lanthanum yttrium molybdenum oxide La5YMo2O12 in No. 1 | WC (remark: not the ground state; doubtful: it includes the strain energy of another functional's geometry) | heat of formation: -3.13 eV atom⁻¹
lithium gold bismuth chloride LiAu2BiCl6 in No. 148 | r2SCAN+D4 | atomic volume: 24.0 Å³/atom
aluminum phosphide AlP in No. 136, +3% biaxial strain parallel to (100) | r2SCAN+D3(BJ)-ATM (remark: without LO-TO splitting) | highest-frequency Γ mode without LO–TO splitting: 446 cm-1
Pt-Zn-Al compound Pt3Zn2Al in No. 65 | DFT-PBEsol | lowest optical phonon frequency at Γ (imaginary shown as negative): -48.41 cm-1
Ca3S2Se in No. 71 | DFT (LDA) | heat of formation: -2.27 eV atom⁻¹
InCu2Sb in Pmmm | DFT (LDA) | density of states within about 0.2 eV of the Fermi energy: 0.371 states/eV per atom | average band velocity magnitude at E_F: 10.39 10⁵ m/s
InLi2O2F in No. 164 | DFT (r2SCAN) (remark: doubtful) | harmonic average of the effective mass of holes over crystal directions: 1.306 mₑ
strontium calcium antimonide SrCa2Sb2 in No. 164 | hybrid DFT (HSE06) | theoretical minimum vertical band gap: 2.332 eV | harmonic average of the effective mass of holes over crystal directions: 0.415 mₑ
V-Nb compound VNb in No. 74 | DFT-PBEsol | atomic volume: 15.3 Å³/atom
ordered In0.5Al0.5P in No. 122, -3% biaxial strain parallel to (001) | GFN1-xTB (tight binding) | atomic volume: 23.1 Å³/atom
Rh-Au compound RhAu in No. 141 | r2SCAN+SOC | density of states within about 0.2 eV of the Fermi energy: 0.751 states/eV per atom | maximum atom-resolved spin moment: 1.014 μ_B | largest single-atom μ_orb (magnitude): 0.037 μ_B
cesium potassium selenide CsKSe in No. 166 | DFT-PBEsol | bulk elastic modulus: 15 GPa
Y2S2Te in No. 164 | r2SCAN-L | heat of formation: -2.08 eV atom⁻¹
SbAlO3 in No. 160 | DFT-PBEsol | heat of formation: -2.13 eV atom⁻¹
CaSO4 in No. 31 | DD-r2SCANH | theoretical minimum vertical band gap: 10.60 eV
manganese cobalt germanide Mn2CoGe in No. 216 | PET-OMat-S (machine-learned potential) | atomic volume: 11.8 Å³/atom